Calculations on As3B4GaPSb (P1) (uniaxial strain ∥ [100]: -2.4%) with r2SCAN yield a calculated smallest valence-to-conduction band gap at the same k-point of 2.148 eV.
With PBEsol, we obtain for CNbSnTi (P-3m1) (using the TiNbGaC cell parameters) a density of states within about 0.2 eV of the Fermi energy of 0.418 states/eV per atom.